Calculated properties

When a neutral vacant O site (site 2 of 2) in rhombohedral ScInO$_3$ in R3 (supercell size: 40 atoms, reference: pure elements) is calculated with HSE06 hybrid DFT, the formation enthalpy is 4.05 eV.

We ran r²SCAN+D3(BJ)-ATM on S substituting for N (next to 4 Sc) in ScAlN2 in R3m (1 in 16) and found that its total magnetic moment per cell is 1 μ_B and its maximum local spin moment is 0.106 μ_B.

We ran r²SCAN-L on tetragonal Ca$_3$PClI$_2$ in P4/mmm and found that its m$_h$* (harmonic average over directions) is 0.406 m₀.

We ran GGA-PBEsol on Ru on the Co site (site 2 of 2) in orthorhombic dicobalt silicide (on 1 of 16 sublattice sites) and found that its density of electronic states g(E) within roughly 0.4 eV on either side of the Fermi level is 0.996 states/eV per atom, its spin polarization near the Fermi level is -3.05 %, its total magnetic moment per cell is 2.362 μ_B and its maximum local spin moment is 0.259 μ_B.

When the tetragonal Ni$_5$Ga$_2$Si(100) surface in I4/mmm (9.1 Å thick film) is calculated with HISS (remark: doubtful: it includes the strain energy of another functional's geometry), the E$_{surf}$ is 1.76 J m⁻².

When a neutral Pd-on-Mo antisite defect in cubic Hf$_2$MoPd in Fm$\bar{3}$m (32 atoms per supercell) is calculated with AM05, the density of electronic states g(E) within roughly 0.4 eV on either side of the Fermi level is 0.627 states/eV per atom.

We ran GGA-PBEsol on the orthorhombic rubidium trichlorostannate(010) surface in Amm2 (11.4 Å thick film) (remark: doubtful: the cells may differ in a second way, such as a distortion that only some of them made, so their differences needn't come from the stated change) and found that its E$_{vac}$ − E$_{VBM}$ is 5.53 eV.

We ran vdW-DF3-opt1 on tetragonal ordered Na$_{0.5}$Li$_{0.5}$S in I$\bar{4}$m2 and found that its mixing enthalpy with respect to I4/mmm LiS and I4/mmm NaS is 57.93 meV/atom.

When N on the S site (site 1 of 3) in monoclinic Ta$_4$MoS$_3$Se$_7$ in Cm (on 1 of 9 sublattice sites) is calculated with vdW-DF-cx (remark: doubtful: it includes the strain energy of another functional's geometry), the substitution energy E$_{sub}$ is 1.44 eV.

We ran TASK on a neutral vacant In site (site 1 of 4) in monoclinic In$_4$Ga$_2$P$_5$As in Pm (24 atoms per supercell) and found that its total magnetic moment per cell is 1.098 μ_B and its maximum local spin moment is 0.363 μ_B.

We ran r²SCAN+SOC on the monoclinic Sr$_2$NiGe$_2$(010) surface in C2/m (6.4 Å thick film) and found that its workfunction is 3.28 eV.

When orthorhombic MoPd$_7$Rh in Fmm2 is calculated with MACE-MPA-0 (machine-learned potential), the incompressibility is 180 GPa.

We ran HISS on Sn on the Sb site (site 1 of 5) in trigonal In$_2$Ga$_4$PSb$_5$ in P3m1 (on 1 of 20 sublattice sites) (remark: doubtful) and found that its total magnetic moment per cell is 0.500 μ_B and its maximum local spin moment is 0.025 μ_B.

When Pt on the Pd site (next to 8 Mg, 1 Ni and 5 Pd) in tetragonal Mg$_5$Pd$_4$Ni in P4/mmm (on 1 of 16 sublattice sites) is calculated with GGA-PBEsol, the substitution energy E$_{sub}$ is -0.28 eV.

When an atomically thin sheet of trigonal TiSnPtSe$_6$ in P312 (1L) is calculated with rVV10, the cleavage energy is 0.38 J m⁻².

We ran DFT-LDA on SrNiSO2 in Cmcm (remark: doubtful: it includes the strain energy of another functional's geometry) and found that its formation enthalpy is -1.58 eV atom⁻¹.